formula; symmetry; system; method; remark; result
La3Cr2N6; I4/mmm; (101) surface, 11.2 Å film; vdW-DF; doubtful; max. atomic spin moment m_s 1.260 μ_B
Ca₂RuIr₃Si₄; No. 115; substitutional La on the Ca site, 1-in-8 replacement; r2SCAN+SOC; -; electronic density of states near the Fermi level (within about 0.4 eV) 0.430 states/eV per atom
Y₃FeAl₃Sn₂; No. 189; (101̄0) face, slab thickness = 12.4 Å; mBEEF; -; electronic density of states near the Fermi level (within about 0.2 eV) 0.496 states/eV per atom
LaFe₂Si; No. 160; -; DFT-PBEsol; -; "c12 72.16 GPa; c13 57.71 GPa; c33 190.9 GPa; c44 34.53 GPa; max. atomic spin moment m_s 1.081 μ_B; Voigt-Reuss-Hill Poisson ratio ν_VRH 0.293"
Pt₂Ni₃B₂; No. 12; -; PET-OMat-S (machine-learned potential); -; formation energy -0.23 eV per atom
ordered In₀.₄Ga₀.₄Al₀.₂N; No. 8; neutral interstitial N, periodic cell with 30 atoms; DFT-PBEsol; -; "net spin magnetisation per cell 1.074 μ_B; max. atomic spin moment m_s 0.253 μ_B"
Ca2Au3InGa4; P-4m2; -; vdW-DF; -; electronic density of states near the Fermi level (within about 0.4 eV) 0.415 states/eV per atom
CoNiPtSi3; Pm; -; DFT-r2SCAN; -; formation energy -0.45 eV per atom